Within rigid-ion Morse (force field), tetragonal BaCaTi2O6 in P4/mmm, #123 (+4.5% equibiaxial strain in (001)) is found to have a strain energy E_s of 34.13 meV/atom and a mean in-plane stress (negative in compression) of 9.356 GPa.
tetragonal YMnBi2 in I4/mmm, #139 (+4.5% equibiaxial strain in (100)) was studied in MACE-MPA-0 (machine-learned potential), where its strain energy E_s equals 22.83 meV/atom and its mean in-plane stress (negative in compression) equals 2.950 GPa.
Within PET-OMat-S (machine-learned potential), orthorhombic Ba2LaCu3O7 in Pmmm, #47 (-3% equibiaxial strain in (001)) is found to have a strain energy E_s of 20.99 meV/atom and a mean in-plane stress (negative in compression) of -8.276 GPa.
Within PET-OMAD-S (machine-learned potential), orthorhombic Ga3AlN4 in Pmc2_1, #26 (uniaxial [100] strain of +1.5%) is found to have a strain energy E_s of 2.090 meV/atom and an axial stress under uniaxial loading (tensile positive) of 4.040 GPa.
rhombohedral HfZr2Ti2N5 in R-3m, #166 (-0.8% equibiaxial strain in (0001)) was studied in SevenNet-l3i5 (machine-learned potential), where its strain energy E_s equals 1.751 meV/atom and its mean in-plane stress (negative in compression) equals -3.155 GPa.
triclinic Be4La2YScO10 in P1, #1 (uniaxial [001] strain of -3%) was studied in DFT (PBEsol), where its strain energy E_s equals 4.910 meV/atom and its axial stress under uniaxial loading (tensile positive) equals -4.958 GPa.
trigonal TiO2 in P3_221, #154 (+1.6% equibiaxial strain in (0001)) was studied in r2SCAN meta-GGA, where its strain energy E_s equals 2.018 meV/atom and its mean in-plane stress (negative in compression) equals 1.139 GPa.
orthorhombic Ag3CuAl8 in C222, #21 (-0.8% equibiaxial strain in (001)) was studied in PET-OMAD-S (machine-learned potential), where its strain energy E_s equals 0.825 meV/atom and its mean in-plane stress (negative in compression) equals -1.016 GPa.